First-principles data

Compound  System  Theory  Remark  Result
H$_{3}$PO$_{4}$-assisted hydrolysis of the Si–H bond of the silicon cluster model Si(SiH$_{3}$)(OH)$_{2}$-H in aqueous solution  extra explicit waters: 3, etchant: 1 M, mechanism: associative  ωB97M-V/C-PCM//B3LYP-D4  this method missed its lab check  Gibbs free energy of the reactant complex relative to the separated reactants at 25 °C 10.3 kJ/mol; free energy of the adduct intermediate relative to the isolated reactants at 25 °C 92.3 kJ/mol; G$_{rel}$ of the second TS (Si–H bond rupture with H transfer, 25 °C, zero at the isolated reactants) 90.8 kJ/mol; ΔG of the product complex vs. separated reactants (25 °C) -76.4 kJ/mol
otherwise clean InN(11-20)  reaction CH3* → CH2* + H* (decomposition of an adsorbed fragment; the group's H moves to a surface N atom that is three or more bonds from its site, and its C atom bonds to a surface In atom that is two bonds from its site) at two bonded surface atoms (In-CH3 and N-H), 1.40 nm² cell  rev-vdW-DF2//r2SCAN+rVV10  r2SCAN+rVV10 missed its lab check on barriers  reaction barrier 1.29 eV; reverse barrier 0.51 eV
Ru(0001) surface with a 1/4 ML p(2×2) oxygen adlayer in hcp hollow sites  C atom (bonded to H, 2 C and Ni; one of 4 alike) of intact adsorbed NiCp2, areal coverage of 0.99 per square nanometer  RPBE ΔSCF on r2SCAN+rVV10 geometries  its lab check passed, but had no case like this; partly dissociated, with a bond stretched by over 18%  BE(C 1s) relative to the Fermi edge with single-line experimental calibration 283.61 eV
hafnium oxide  hafnium recoil atom, monoclinic baddeleyite, a < b < c, β = 99°, 7-fold coordinated by O, 192-atom cell at 0 K, recoil about 3° off [001] and 31° from the nearest bond direction, path passing 1.1 Å from the O atom 1.8 Å ahead, single trajectory at 39.1 eV recoil energy  HSE06 on r2SCAN geometries  not checked against measurements  excess energy of the relaxed damaged cell over the undamaged cell 10.00 eV